Computed values

Formula	Symmetry	System	Theory	Result
Rb₄K₂Fe₂O₅	No. 8	-	PBEsol+DMFT	max. long-lived d moment (PM state) 3.790 Bohr magnetons; max. instantaneous d moment 3.848 Bohr magnetons
Ni2SnAs	Pmmn	(001) surface, 13.0 Å film	PBEsol+DMFT	max. long-lived d moment (PM state) 0.052 Bohr magnetons; max. instantaneous d moment 0.986 Bohr magnetons; quasiparticle mass renormalisation 1.220
ErPd₃S₄	No. 223	-	PBEsol+DMFT	max. long-lived d moment (PM state) 0.058 Bohr magnetons; max. instantaneous d moment 0.827 Bohr magnetons
YCu2O4	I41/a	-	PBEsol+DMFT	max. long-lived d moment (PM state) 0.324 Bohr magnetons; max. instantaneous d moment 0.863 Bohr magnetons; quasiparticle mass renormalisation 2.095
iron dititanate	No. 2	-	PBEsol+DMFT	max. long-lived d moment (PM state) 3.834 Bohr magnetons; max. instantaneous d moment 3.866 Bohr magnetons
Ba₃MnSn₂O₉	No. 164	bismuth substituting for tin, substituted fraction x = 1/4	PBEsol+DMFT	max. long-lived d moment (PM state) 3.275 Bohr magnetons; max. instantaneous d moment 3.462 Bohr magnetons
Mn22AuC6	R3m	-	PBEsol+DMFT	max. long-lived d moment (PM state) 0.869 Bohr magnetons; max. instantaneous d moment 2.289 Bohr magnetons
Rh₄Co₅	No. 139	(100)-oriented surface, 7.7 Å thick layer	PBEsol+DMFT	max. long-lived d moment (PM state) 1.364 Bohr magnetons; max. instantaneous d moment 1.825 Bohr magnetons; quasiparticle mass renormalisation 2.665
chromium gallium carbide MAX phase	No. 194	copper substituting for chromium, substituted fraction x = 1/16	PBEsol+DMFT	max. long-lived d moment (PM state) 0.471 Bohr magnetons; max. instantaneous d moment 1.964 Bohr magnetons
Co₇Ge₃Si	No. 156	nickel substituting for cobalt (next to 6 Co, 2 Ge and 3 Si), substituted fraction x = 1/21	PBEsol+DMFT	max. long-lived d moment (PM state) 0.630 Bohr magnetons; max. instantaneous d moment 1.535 Bohr magnetons
perovskite YTiO₃	-	-	PBEsol+DMFT	max. long-lived d moment (PM state) 0.818 Bohr magnetons; max. instantaneous d moment 1.341 Bohr magnetons
Cr₂TiO₄	No. 15	niobium substituting for titanium, substituted fraction x = 1/4	PBEsol+DMFT	max. long-lived d moment (PM state) 3.859 Bohr magnetons; max. instantaneous d moment 3.926 Bohr magnetons
tetragonal strontium iron molybdate	No. 87	-	PBEsol+DMFT	max. long-lived d moment (PM state) 4.693 Bohr magnetons; max. instantaneous d moment 4.724 Bohr magnetons
NaBa2RuO6	Fm-3m	(110) surface, 8.7 Å film	PBEsol+DMFT	max. long-lived d moment (PM state) 1.655 Bohr magnetons; max. instantaneous d moment 2.172 Bohr magnetons
MnFe₂Al	No. 139	magnesium substituting for manganese, substituted fraction x = 1/8	PBEsol+DMFT	max. long-lived d moment (PM state) 2.355 Bohr magnetons; max. instantaneous d moment 2.814 Bohr magnetons
ordered TaW₄.₅Mo₀.₅	No. 164	(10-10)-oriented surface, 3.9 Å thick layer	PBEsol+DMFT	max. long-lived d moment (PM state) 0.074 Bohr magnetons; max. instantaneous d moment 1.746 Bohr magnetons; quasiparticle mass renormalisation 1.008
Zr₂CrZn	No. 123	(110)-oriented surface, 6.9 Å thick layer	PBEsol+DMFT	max. long-lived d moment (PM state) 3.036 Bohr magnetons; max. instantaneous d moment 3.435 Bohr magnetons
Fe₅Ir	No. 65	(010)-oriented surface, 8.6 Å thick layer	PBEsol+DMFT	max. long-lived d moment (PM state) 2.804 Bohr magnetons; max. instantaneous d moment 2.950 Bohr magnetons
TiCrIrZn	No. 216	-	PBEsol+DMFT	max. long-lived d moment (PM state) 3.104 Bohr magnetons; max. instantaneous d moment 3.406 Bohr magnetons
FePt₄Zn	No. 123	(110)-oriented surface, 3.9 Å thick layer	PBEsol+DMFT	max. long-lived d moment (PM state) 2.971 Bohr magnetons; max. instantaneous d moment 3.106 Bohr magnetons
CrPt5P	P4/mmm	Sb substituting for Cr, 1 in 4	PBEsol+DMFT	max. long-lived d moment (PM state) 4.016 Bohr magnetons; max. instantaneous d moment 4.155 Bohr magnetons
Zn₂AlIn₂MnS₈	No. 12	-	PBEsol+DMFT	max. long-lived d moment (PM state) 3.943 Bohr magnetons; max. instantaneous d moment 4.068 Bohr magnetons
YPd5Te	P4/mmm	neutral Y vacancy, 28-atom cell	PBEsol+DMFT	max. long-lived d moment (PM state) 0.020 Bohr magnetons; max. instantaneous d moment 0.680 Bohr magnetons
MgZrNi₂	No. 38	(010)-oriented surface, 6.7 Å thick layer	PBEsol+DMFT	max. long-lived d moment (PM state) 0.095 Bohr magnetons; max. instantaneous d moment 1.005 Bohr magnetons; quasiparticle mass renormalisation 1.177
W₃Ni₂Al₃	No. 189	-	PBEsol+DMFT	max. long-lived d moment (PM state) 0.079 Bohr magnetons; max. instantaneous d moment 1.064 Bohr magnetons; quasiparticle mass renormalisation 1.085
V₇Zn	No. 166	aluminum substituting for zinc, substituted fraction x = 1/4	PBEsol+DMFT	max. long-lived d moment (PM state) 0.343 Bohr magnetons; max. instantaneous d moment 1.947 Bohr magnetons
TlFeBr₃	No. 62	(001)-oriented surface, 15.1 Å thick layer	PBEsol+DMFT	max. long-lived d moment (PM state) 3.883 Bohr magnetons; max. instantaneous d moment 3.899 Bohr magnetons
FeRh₄AuGa₂	No. 123	neutral vacant gallium site (next to 4 Au and 8 Rh), 32 atoms/cell	PBEsol+DMFT	max. long-lived d moment (PM state) 2.865 Bohr magnetons; max. instantaneous d moment 3.031 Bohr magnetons
MnFePt₂Ni₄	No. 12	-	PBEsol+DMFT	max. long-lived d moment (PM state) 3.571 Bohr magnetons; max. instantaneous d moment 3.730 Bohr magnetons
pyrite-type rhodium dioxide	-	-	PBEsol+DMFT	max. long-lived d moment (PM state) 0.218 Bohr magnetons; max. instantaneous d moment 1.361 Bohr magnetons; quasiparticle mass renormalisation 1.196
Fe₂ZnGa	No. 123	-	PBEsol+DMFT	max. long-lived d moment (PM state) 1.917 Bohr magnetons; max. instantaneous d moment 2.353 Bohr magnetons
Pd₂SnTe₃Se₃	No. 8	-	PBEsol+DMFT	max. long-lived d moment (PM state) 0.034 Bohr magnetons; max. instantaneous d moment 0.867 Bohr magnetons